Simulation summary

| compound | space group | system | theory | remark | result | lab value |
|---|---|---|---|---|---|---|
| Cu3Au | P4/nmm | - | WC | - | formation enthalpy 0.01 eV/atom | Cu3Au (L12, Pm-3m): formation enthalpy = -26.8 kJ/mol |
| beta-CuPd | - | - | HSE06 hybrid DFT | - | C44 97.85 GPa; Poisson's ratio from the Hill-averaged bulk and shear moduli 0.353 | - |
| Pt2MoSe6 | C2/m | - | r2SCAN+rVV10 | - | D(E) averaged from about 0.2 eV below to about 0.2 eV above EF 0.228 states/eV per atom; spin polarization P close to the Fermi level 73.52 %; highest spin moment of any atom 1.777 μB | - |
| Hf2Te3OCl4 | Cm | - | evGW0@r2SCAN | - | computed direct band gap 2.496 eV | - |
| NbCoNiAl | F-43m | - | DFT-LDA | - | net spin moment 0.00 Bohr magnetons per atom | - |
| CoTaSi | Pnma | - | HSE06 hybrid DFT | - | computed Eg 0.00 eV | - |
| Pb4S3Te | C2/m | ε_[100] = +0.75%, uniaxial | HSE06 hybrid DFT | - | mean atomic volume 28.5 Å^3/atom | - |
| Pb3MgSe2Te2 | R3m | -3% isotropic strain within the (10-10) plane | HSE06 hybrid DFT | - | computed Eg 0.99 eV | - |
| GaAuTeSe | P4mm | - | TPSS | - | D(E) averaged from about 0.2 eV below to about 0.2 eV above EF 0.365 states/eV per atom | - |
| NbTi2N3 | Immm | -2% isotropic strain within the (010) plane | DFT (PBEsol) | - | mean atomic volume 9.4 Å^3/atom | - |
| InPt2Np2 | P4/mbm | - | DFT-LDA | not the ground state | net spin moment 1.42 Bohr magnetons per atom | - |
| Ga4Ni5Mn | P4/mmm | - | PBEsol+DMFT | - | maximum dynamically screened moment of a d shell in the paramagnetic state 3.521 μB; largest instantaneous d-electron local moment 3.676 μB | - |
| Y4Hf3 | I4/mmm | - | BEEF-vdW | - | mean atomic volume 27.4 Å^3/atom | - |
| In2AgAsSe2 | I-4m2 | - | r2SCAN meta-GGA | - | formation enthalpy -0.48 eV/atom | - |
| Co4NbSc | F-43m | - | DFT (PBEsol) | - | computed Eg 0.00 eV | - |
| C14H14N4O6 | P-1 | P = 1.5 GPa | TM | doubtful | CBM effective mass 3.65 m₀ | - |
| In4AgPt2 | R-3m | - | r2SCAN meta-GGA | - | K0 85 GPa | - |
| AgHF2 | P63/mmc | +2.4% isotropic strain within the (0001) plane | r2SCAN meta-GGA | - | mean atomic volume 14.2 Å^3/atom | - |
| SrGeF | R-3m | - | SevenNet-l3i5 (machine-learned potential) | without LO-TO splitting | highest optical phonon frequency at Γ 233 1/cm | - |
| Sr3As2 | Fdd2 | - | PET-OMat-S (machine-learned potential) | - | formation enthalpy -1.03 eV/atom | Sr3As2 (phase not stated): formation enthalpy = -1.278 eV/atom (298 K) |
| HfCrNaTe4 | Cm | alternating spin-up and spin-down (001) planes | HSE06 hybrid DFT | - | highest spin moment of any atom 3.452 μB | - |
| Ba5Ga | P4/mmm | - | HSE06 hybrid DFT | doubtful: it includes the strain energy of another functional's geometry | formation enthalpy -0.11 eV/atom | - |
| SrCaN4 | C2 | - | PET-OMAD-S (machine-learned potential) | - | mean atomic volume 13.7 Å^3/atom | - |
| Cu2AuGeTe4 | I-42m | +3% (001) biaxial strain, out-of-plane dimension fixed | DFT (PBEsol) | - | D(E) averaged from about 0.2 eV below to about 0.2 eV above EF 0.487 states/eV per atom; energy relative to the unstrained structure 17.83 meV per atom; mean biaxial stress (tension positive) 3.366 GPa | - |